1. Sb2SnTeSe4 in P1: r²SCAN formation energy per atom -0.2 eV atom⁻¹
2. ordered SnS₀.₂Se₀.₆Te₀.₂ in I4mm: mBEEF (remark: doubtful: it includes the strain energy of another functional's geometry) formation energy per atom -0.3 eV atom⁻¹